Simulation summary

HSE06-D3(BJ)//r2SCAN+rVV10 with a ωB97M-V cluster correction run on low-cristobalite SiO2(101) carrying 4.9 single silanol (≡Si–OH) sites per nm², etch step (*O)SiCl3 + Cl2(g) → *OCl + SiCl4(g) (Cl2 breaking the last Si-O back bond; once the site has reacted with 2 HCl), supercell cross-section 1.63 nm² (remark: r2SCAN+rVV10 missed its lab check on barriers; a lower path may exist) finished: activation barrier (from the adsorbed state) = 3.39 eV, transition-state energy (relative to the separated reactants) = 3.11 eV, reverse barrier (from the adsorbed products) = 1.92 eV, overall barrier (largest rise from any state to a later one, desorption included) = 3.39 eV
PBEsol at r2SCAN's lattice run on ordered Hf0.5Zr0.5O2 in Pc, no. 7, Si on the Hf site adjacent to Sr on the Hf site, polar o-phase, Hf/Zr on alternating (001) planes, q = -2, defect point group C1 finished: mean distance from Si to 4 O neighbours (for the defect's Si) = 1.690 Å
LAK on r2SCAN geometries run on ZnSe (F-43m) with P on 1.56% of the Se sites (3.4×10²⁰ cm⁻³), periodic array of neutral dopants, at the undoped r2SCAN lattice, no spin-orbit coupling (remark: not checked against measurements) finished: shift on doping of the lowest level into which the valence band edge splits = -0.226 eV, spectral weight of the lowest level into which the valence band edge splits = 18 %, shift on doping of the second-lowest level into which the valence band edge splits = 0.099 eV, spectral weight of the second-lowest level into which the valence band edge splits = 81 %
CCSD(T)//ωB97X-D3(BJ) run on gas-phase formation of Nb(OOH)Br4 and HBr from NbBr5 and H2O2 by protonolysis (remark: the same calculation in ωB97M-V missed its lab check on transition metals' reaction enthalpies) finished: reaction enthalpy at 298 K = -29.5 kJ/mol
r2SCAN-D4//ωB97X-D3(BJ) run on the gas-phase ligand exchange Sn(CH3)4 + SiH3N(CH3)2 → Sn(N(CH3)2)(CH3)3 + SiH3CH3 (remark: not checked against measurements) finished: activation enthalpy at 298 K (from separated reactants, singlet path) = 155.4 kJ/mol
r2SCAN+rVV10 + harmonic transition-state theory on rescaled rev-vdW-DF2 geometries and vibrations run on outward O diffusion at the N-terminated (10-11) surface of ε-TaN, 1.2 O/nm², subsurface (≤ 2.15 Å deep) → surface, most stable site of each (remark: not checked against measurements; metastable, as a structure with a displaced host atom lies lower) finished: log10 of the rate constant in s⁻¹ (200 °C) = 11.6, log10 of the rate constant in s⁻¹ (300 °C) = 11.9, log10 of the rate constant in s⁻¹ (400 °C) = 12.1
r2SCAN meta-GGA run on Al diffusion along the Σ7 (321)[-111] symmetric tilt grain boundary in bcc Mo (remark: this method missed its lab check) finished: activation energy including any defect formation (along [-111]) = 1.85 eV, activation energy including any defect formation (along [1-45]) = 3.61 eV, activation energy in the easiest direction minus the bulk's = -2.60 eV, activation energy in the easiest direction minus the bulk's, plus the segregation energy = -3.00 eV
HSE06 hybrid DFT run on Cu on Si's site near the interface of pseudomorphic Si0.75Ge0.25 on Si(001), site with 4 bonded Si neighbours, 2.0 Å into Si from interface 1 (remark: one site in one model) finished: net spin moment (charge state 0) = 1 μB, length of the Cu atom's shortest bond, to Si (charge state 0) = 2.311 Å, intrinsic atomic orbital (IAO) charge of the Cu atom (charge state 0) = 0.65 e, largest Hirshfeld spin of one atom, on Si (charge state 0) = 0.19 μB